We ran r²SCAN with semicore states on an O atom (bonded to 2 In and 2 Ga at 1.91 to 2.33 Å) in amorphous indium gallium zinc oxide with an atomic ratio of In:Ga:Zn = 1:2:1 (quenched sample no. 1, free of defects) (remark: such values missed their lab check; a learned potential made the glass) and found that its C_Q (e²qQ/h) of ¹⁷O is -1.58 MHz.
We ran r²SCAN on an O atom (bonded to 1 Ga and 2 Zn; 2.39 Å from the defect) at an O vacancy (charge 0; the missing O was bonded to 2 In, 1 Ga and 1 Zn; nearest metals Ga at 1.7 Å, In at 2.1 Å, In at 2.4 Å, Zn at 2.7 Å and Zn at 2.9 Å) in amorphous indium gallium zinc oxide with an atomic ratio of In:Ga:Zn = 2:1:3 (remark: such values missed their lab check; a learned potential made the glass; it may ionize in a larger cell) and found that its C_Q (e²qQ/h) of ¹⁷O is 4.78 MHz and its quadrupolar asymmetry is 0.88.
We ran r²SCAN on an O atom (bonded to 2 In, 1 Ga and 1 Zn at 2.01 to 2.26 Å) in a-InGaZnO4 (cooling rate 3 K/ps) (quenched sample no. 3, free of defects) (remark: such values missed their lab check; a learned potential made the glass) and found that its C_Q (e²qQ/h) of ¹⁷O is -2.22 MHz and its quadrupolar asymmetry is 0.09.
When an O atom (bonded to 4 Zn; 3.49 Å from the defect) at an O vacancy holding one H (charge +1; as H on metal; the missing O was bonded to 4 Zn; nearest metals Zn at 1.7 Å, Zn at 2.0 Å, Zn at 2.4 Å, Zn at 2.6 Å and Zn at 3.4 Å) in amorphous In-Zn oxide (In:Zn = 1:3) is calculated with r²SCAN (remark: such values missed their lab check; a learned potential made the glass; includes a lasting rearrangement of the glass; the sign means little, as η is near 1), the C_Q (e²qQ/h) of ¹⁷O is -2.71 MHz and the quadrupolar asymmetry is 0.98.
We ran HSE06 on r²SCAN geometries on an O atom (bonded to 3 Ga; 2.64 Å from the defect) at an O vacancy holding one H (charge +1; as H on metal; the missing O was bonded to 3 Ga; nearest metals Ga at 1.8 Å, Ga at 2.0 Å, Ga at 2.3 Å, Ga at 3.3 Å and Zn at 3.4 Å) in amorphous Ga-Zn-O with Ga:Zn = 2:1 (remark: such values missed their lab check; a learned potential made the glass) and found that its C_Q (e²qQ/h) of ¹⁷O is 6.38 MHz.
We ran r²SCAN on an O atom (bonded to 3 In; 2.95 Å from the defect) at interstitial H (charge +1; as a hydroxyl; nearest metals Ga at 2.5 Å, In at 2.7 Å, Ga at 2.9 Å, Ga at 3.2 Å and In at 3.2 Å) in amorphous In-Ga oxide (In:Ga = 3:1) (remark: such values missed their lab check; a learned potential made the glass) and found that its C_Q (e²qQ/h) of ¹⁷O is 3.81 MHz and its quadrupolar asymmetry is 0.27.
When an O atom (bonded to 2 In and 1 Ga; 1.96 Å from the defect) at interstitial H (charge -1; as a hydroxyl; nearest metals In at 2.6 Å, Ga at 2.7 Å, In at 2.7 Å, In at 3.1 Å and Zn at 3.2 Å) in amorphous indium gallium zinc oxide with an atomic ratio of In:Ga:Zn = 10:1:1 is calculated with HSE06 on r²SCAN geometries (remark: such values missed their lab check; a learned potential made the glass; metals trap two of the electrons, and in HSE06 such forms are almost never as stable as charge +1; includes a lasting rearrangement of the glass), the C_Q (e²qQ/h) of ¹⁷O is 3.69 MHz.
When an O atom (bonded to 3 In; 3.03 Å from the defect) at interstitial H (charge +1; as a hydroxyl; nearest metals In at 2.7 Å, In at 2.7 Å, In at 2.7 Å, In at 2.8 Å and In at 2.9 Å) in a-In2O3 is calculated with HSE06 on r²SCAN geometries (remark: such values missed their lab check; a learned potential made the glass), the C_Q (e²qQ/h) of ¹⁷O is 4.77 MHz.
When an O atom (bonded to 4 Zn; 3.86 Å from the defect) at interstitial H (charge -1; as a hydroxyl; nearest metals Zn at 2.4 Å, Zn at 2.4 Å, In at 2.6 Å, Zn at 2.7 Å and Zn at 2.7 Å) in amorphous indium gallium zinc oxide with an atomic ratio of In:Ga:Zn = 1:3:6 is calculated with r²SCAN (remark: such values missed their lab check; a learned potential made the glass; metals trap two of the electrons, and in HSE06 such forms are almost never as stable as charge +1), the C_Q (e²qQ/h) of ¹⁷O is 2.97 MHz and the quadrupolar asymmetry is 0.60.
When an O atom (bonded to 1 In, 1 Ga and 1 Zn; 2.04 Å from the defect) at interstitial H (charge +1; as a hydroxyl; nearest metals In at 2.6 Å, In at 2.7 Å, In at 2.8 Å, Ga at 2.8 Å and In at 2.9 Å) in amorphous indium gallium zinc oxide with an atomic ratio of In:Ga:Zn = 3:1:2 is calculated with LAK on r²SCAN geometries (remark: such values missed their lab check; a learned potential made the glass), the C_Q (e²qQ/h) of ¹⁷O is -4.65 MHz.
When an O atom (bonded to 2 In and 2 Ga; 3.33 Å from the defect) at interstitial H (charge -1; as a hydroxyl; nearest metals Ga at 2.3 Å, Zn at 2.5 Å, Ga at 2.6 Å, In at 2.8 Å and In at 2.8 Å) in amorphous indium gallium zinc oxide with an atomic ratio of In:Ga:Zn = 3:2:1 is calculated with HSE06 on r²SCAN geometries (remark: such values missed their lab check; a learned potential made the glass; metals trap two of the electrons, and in HSE06 such forms are almost never as stable as charge +1; includes a lasting rearrangement of the glass), the C_Q (e²qQ/h) of ¹⁷O is -2.65 MHz.
We ran LAK on r²SCAN geometries on an O atom (bonded to 1 Ga and 3 Zn; 2.77 Å from the defect) at interstitial H (charge +1; as a hydroxyl; nearest metals Ga at 2.4 Å, Zn at 2.5 Å, Zn at 2.6 Å, Zn at 2.8 Å and Ga at 2.9 Å) in amorphous indium gallium zinc oxide with an atomic ratio of In:Ga:Zn = 1:1:2 (remark: such values missed their lab check; a learned potential made the glass) and found that its C_Q (e²qQ/h) of ¹⁷O is -3.04 MHz.
We ran HSE06 on r²SCAN geometries on an O atom (bonded to 1 In, 2 Ga and 1 Zn; 3.48 Å from the defect) at an O vacancy (charge 0; the missing O was bonded to 3 In; nearest metals In at 1.6 Å, In at 2.0 Å, In at 2.2 Å, Ga at 3.0 Å and Zn at 3.2 Å) in amorphous In-Ga-Zn oxide (In:Ga:Zn = 4:2:3) (remark: such values missed their lab check; a learned potential made the glass) and found that its C_Q (e²qQ/h) of ¹⁷O is -1.60 MHz.
We ran LAK on r²SCAN geometries on an O atom (bonded to 3 Ga; 2.98 Å from the defect) at an O vacancy holding one H (charge +1; as H on metal; the missing O was bonded to 2 Ga and 1 Zn; nearest metals Ga at 1.9 Å, Zn at 1.9 Å, Ga at 2.4 Å, Ga at 3.7 Å and Zn at 3.9 Å) in amorphous indium gallium zinc oxide with an atomic ratio of In:Ga:Zn = 1:3:2 (remark: such values missed their lab check; a learned potential made the glass) and found that its C_Q (e²qQ/h) of ¹⁷O is 5.72 MHz.
We ran LAK on r²SCAN geometries on an O atom (bonded to 2 In and 2 Zn; 3.94 Å from the defect) at interstitial H (charge -1; as H on metal; nearest metals In at 1.9 Å, Zn at 1.9 Å, Zn at 2.4 Å, In at 2.5 Å and Ga at 3.2 Å) in amorphous indium gallium zinc oxide with an atomic ratio of In:Ga:Zn = 5:1:6 (remark: such values missed their lab check; a learned potential made the glass; usually not the lowest form at this charge) and found that its C_Q (e²qQ/h) of ¹⁷O is -2.84 MHz.
When an O atom (bonded to 1 Ga and 3 Zn; 3.47 Å from the defect) at an O vacancy (charge +2; the missing O was bonded to 2 Ga and 2 Zn; nearest metals Ga at 2.5 Å, Zn at 2.6 Å, Zn at 3.0 Å, Ga at 3.1 Å and Zn at 3.1 Å) in amorphous Ga-Zn oxide (Ga:Zn = 1:1) is calculated with HSE06 on r²SCAN geometries (remark: such values missed their lab check; a learned potential made the glass), the C_Q (e²qQ/h) of ¹⁷O is 2.12 MHz.
We ran HSE06 on r²SCAN geometries on an O atom (bonded to 3 In at 2.12 to 2.18 Å) in amorphous indium gallium zinc oxide with an atomic ratio of In:Ga:Zn = 5:1:3 (quenched sample no. 1, free of defects) (remark: such values missed their lab check; a learned potential made the glass) and found that its C_Q (e²qQ/h) of ¹⁷O is 4.55 MHz.
We ran LAK on r²SCAN geometries on an O atom (bonded to 4 Zn at 1.89 to 2.03 Å) in amorphous In-Zn-O with In:Zn = 1:2 (quenched sample no. 2, free of defects) (remark: such values missed their lab check; a learned potential made the glass) and found that its C_Q (e²qQ/h) of ¹⁷O is 1.08 MHz.
We ran r²SCAN on an O atom (neighbours Ga at 1.91 Å (which has 4 O), Zn at 2.08 Å (4 O), In at 2.25 Å (5 O), In at 2.31 Å (5 O); 2.26 Å from the defect) at an O vacancy (charge +2; the missing O was bonded to 1 In and 2 Ga; nearest metals In at 2.2 Å, Ga at 2.2 Å, Ga at 2.3 Å, In at 3.4 Å and Zn at 3.4 Å) in amorphous indium gallium zinc oxide with an atomic ratio of In:Ga:Zn = 2:3:1 (remark: such values missed their lab check; a learned potential made the glass) and found that its C_Q (e²qQ/h) of ¹⁷O is -2.95 MHz and its quadrupolar asymmetry is 0.85.
We ran LAK on r²SCAN geometries on an O atom (bonded to 2 In and 1 Ga; 3.98 Å from the defect) at interstitial H (charge -1; as H on metal; nearest metals Zn at 1.7 Å, In at 1.9 Å, In at 3.0 Å, In at 3.3 Å and Ga at 3.4 Å) in amorphous In-Ga-Zn oxide (In:Ga:Zn = 3:1:1) (remark: such values missed their lab check; a learned potential made the glass; usually not the lowest form at this charge) and found that its C_Q (e²qQ/h) of ¹⁷O is 4.57 MHz.
When an O atom (bonded to 2 In and 1 Ga; 3.95 Å from the defect) at an O vacancy holding one H (charge -1; as H on metal; the missing O was bonded to 4 In; nearest metals In at 1.8 Å, In at 2.0 Å, In at 2.6 Å, In at 2.8 Å and In at 3.4 Å) in amorphous indium gallium zinc oxide with an atomic ratio of In:Ga:Zn = 4:1:1 is calculated with LAK on r²SCAN geometries (remark: such values missed their lab check; a learned potential made the glass; it may ionize in a larger cell; metals trap two of the electrons, and in HSE06 such forms are almost never as stable as charge +1), the C_Q (e²qQ/h) of ¹⁷O is -1.91 MHz.
We ran r²SCAN on an O atom (bonded to 1 Ga and 2 Zn; 3.29 Å from the defect) at an O vacancy holding two H (charge +2; as one H on metal and a hydroxyl; the missing O was bonded to 4 Zn; nearest metals Zn at 2.1 Å, Zn at 2.2 Å, Zn at 2.3 Å, Zn at 2.8 Å and Zn at 3.7 Å) in amorphous Ga-Zn-O with Ga:Zn = 1:5 (remark: such values missed their lab check; a learned potential made the glass) and found that its C_Q (e²qQ/h) of ¹⁷O is 5.85 MHz and its quadrupolar asymmetry is 0.40.
When an O atom (bonded to 1 In and 3 Zn at 1.91 to 2.17 Å) in amorphous In-Ga-Zn oxide (In:Ga:Zn = 1:1:4) (defect-free, quenched sample 2) is calculated with r²SCAN with semicore states (remark: such values missed their lab check; a learned potential made the glass), the C_Q (e²qQ/h) of ¹⁷O is -1.33 MHz.
We ran HSE06 on r²SCAN geometries on an O atom (bonded to 1 In and 2 Ga; 2.89 Å from the defect) at interstitial H (charge +1; as a hydroxyl; nearest metals In at 2.7 Å, Ga at 2.7 Å, In at 2.7 Å, Ga at 2.8 Å and In at 2.9 Å) in amorphous In-Ga-O with In:Ga = 1:1 (remark: such values missed their lab check; a learned potential made the glass; includes a lasting rearrangement of the glass) and found that its C_Q (e²qQ/h) of ¹⁷O is 3.33 MHz.